Simulation summary

When one NO molecule in amorphous Si4O5N2 (at one cell's lowest site, centred 2.89 Å from the nearest atom of the undisturbed glass, closest contact N to O 2.88 Å) is calculated with r2SCAN+rVV10 (remark: not checked against measurements; a learned potential made the glass; the search can miss sites where the gas takes an electron or reacts), the solution energy E_sol (gas-phase reference, negative = bound) is -0.38 eV and the zero-point energy (ZPE) contribution to the energy of solution is 0.03 eV.
We ran harmonic transition-state theory on optB88-vdW//rev-vdW-DF2 on the reaction SiHF2* → SiF2* + H* on Mo(321) (remark: the same calculation in rev-vdW-DF2 missed its lab check on barriers) and found that its log10 of the forward rate constant in s⁻¹ at 200 °C is 12.0, its log10 of the forward rate constant in s⁻¹ at 300 °C is 12.3, its log10 of the forward rate constant in s⁻¹ at 400 °C is 12.5 and its log10 of the reverse reaction rate per site in s⁻¹ at unit coverages and 300 °C is 9.3.
When the O atom (of those within 4 Å) whose 1s level changes most at an O vacancy (charge +2) in underdense amorphous InGaZnO4 of density 5.24 g/cm³ is calculated with r2SCAN ΔSCF (remark: not checked against measurements; a learned potential made the glass; some sites aren't minima in HSE06; most sites include a lasting rearrangement of the glass), the dispersion (1 s.d.) of oxygen 1s core-level shifts among 32 sites is 0.56 eV.
When the reaction Si-H* + SiMe3(NMe2) → Si-SiMe3* + HNMe2 (SiMe3(NMe2) = (dimethylamino)trimethylsilane) on (2×1)-reconstructed Si(100) with each dimer capped by one OH and one H (OH groups all on the same side of the row) (1.18 nm² cell) is calculated with rev-vdW-DF2//r2SCAN+rVV10 (remark: r2SCAN+rVV10 missed its lab check on barriers), the transition-state energy relative to the adsorbed state is 1.48 eV and the transition-state energy relative to the separated reactants is 0.66 eV.
When an O atom (bonded to 2 Ga and 2 Zn at 1.91 to 2.01 Å) in amorphous In-Ga-Zn oxide (In:Ga:Zn = 1:3:2) (defect-free, quenched sample 3) is calculated with r2SCAN with semicore states (remark: such values missed their lab check; a learned potential made the glass), the ¹⁷O quadrupole coupling constant (C_Q) is -2.42 MHz.
When a Si-on-Pt antisite in platinum monosilicide (PtSi) (No. 62) is calculated with LAK + defect scattering theory (remark: not checked against measurements; the crystal distorts easily, so it may depend on the cell), the Δρ0,avg/c in the dilute limit is 48.2 μΩ cm per at.%.
We ran optB88-vdW//rev-vdW-DF2 on Ti(CH3CH(CH3)O)(CH3C(CH3)O) adsorbed on Si-terminated C54-TiSi2(111) (remark: the same calculation in rev-vdW-DF2 missed its lab check) and found that its formation energy taking Ti(s), CH4(g), H2O(g) and H2(g) as the reference states is 1.14 eV.
When the reaction Hf* + 4 F* + 2 SiI4(g) → Hf vacancy + HfF2I2(g) + 2 SiFI3(g) at a top Hf atom (originally bonded to 6 F) on amorphous HfF4 (1.39 nm² cell) is calculated with RPBE//r2SCAN+rVV10 (remark: r2SCAN+rVV10 missed its lab check on which materials etch; one site of one small amorphous model), the overall ΔE per removed atom is 0.46 eV.
When the aqueous-phase reaction of HF with Si(OH)2F-SiH3 (Si cluster model) that breaks the Si-Si bond (3 further explicit waters, etchant at 1 mol/L, associative path) is calculated with ωB97M-V/SMD//B3LYP-D4 (remark: this method missed its lab check), the ΔG‡ component at 25 °C from the electronic energy in vacuum is 91.4 kJ/mol, the ΔΔG‡_solv (continuum model, 25 °C) is -60.8 kJ/mol, the zero-point vibrational energy (ZPVE) contribution to the Gibbs energy of activation at 25 °C is 3.5 kJ/mol, the thermal enthalpy term in the activation free energy at 25 °C is 0.1 kJ/mol and the entropy correction (-TΔS) to the Gibbs activation energy at 25 °C is 47.4 kJ/mol.
When the gas-phase ion-pair formation e⁻ + SnMe2(NH2)2 → SnMe2(NH2)⁺ + NH2⁻ + e⁻ is calculated with ωB97M-V//ωB97X-D3(BJ) (remark: not checked against measurements), the 0 K thermochemical threshold energy is 8.74 eV.
When interstitially incorporated Ag in amorphous Ti35Al15N50 (relaxed from the largest voids, mean over sites) is calculated with RPBE on r2SCAN geometries (remark: the same calculation in r2SCAN missed its lab check; a learned potential made the glass; single hops understate the barrier to diffusion), the minimum migration energy for one hop is 1.49 eV and the E_sol(TS) of the lowest-barrier hop, ref. bulk Ag is 3.37 eV.
When Zn-Zr co-doped wurtzite AlN with 8.33% Zn and 8.33% Zr on the cation sites ((0001) film at -2% biaxial strain, one quasi-random Al40Zn4Zr4N48 cell, single domain) is calculated with DFT-LDA (remark: not checked against measurements), the piezoelectric constant e33 is 1.55 C/m2, the piezoelectric constant e31 is -0.84 C/m2, the piezoelectric constant e15 is -0.54 C/m2 and the e31,f piezoelectric coefficient of a substrate-clamped film is -1.39 C/m2.
When one Zn atom in Ru(0001) (substitutional site, top surface layer) is calculated with rev-vdW-DF2, the vertical position of Zn above the clean surface's outermost atoms is 0.27 Å, the off-site relaxation distance of zinc is 0.27 Å, the distance between Zn and the closest Ru atom is 2.77 Å, the net Bader charge of Zn is 0.20 e and the max. host atom displacement is 0.05 Å.
When gallium-doped wurtzite Al0.67Sc0.33N (16.7% of cation sites) ((0001) film at +1% biaxial strain, one quasi-random Al24Sc16Ga8N48 cell, lowest unconstrained path found for polarization reversal in 48 formula units) is calculated with HSE06 on r2SCAN+rVV10 geometries, the calculated VBM–CBM gap (at the transition state) is 4.01 eV.
When a 5-layer stack of WSe2 in AbA BcB CaC BcB CaC stacking (sites lettered from the bottom, anions in capitals) is calculated with r2SCAN+rVV10 (remark: not checked against measurements), the interlayer binding energy per unit area per interface is 21.88 meV/Å².
We ran r2SCAN+rVV10 on a shorted capacitor of tetragonal (P4mm) KNbO3 (001) between TiC(001) electrodes (17 cation planes thick, ending in NbO2, rock-salt TiC strained to fit the film, abrupt single-domain model, at the interface that the polarization points away from) (remark: not checked against measurements; the electrode is strained by up to 8.1%) and found that its number of contacts from film O to electrode Ti, normalized by interface area is 12.7 per nm², its minimum distance between O in the film and Ti in the electrode is 2.21 Å, its mean contact distance between the film's oxygen and the electrode's titanium atoms is 2.21 Å, its number of contacts from film Nb to electrode C, normalized by interface area is 6.3 per nm², its minimum distance between Nb in the film and C in the electrode is 2.22 Å and its mean contact distance between the film's niobium and the electrode's carbon atoms is 2.22 Å.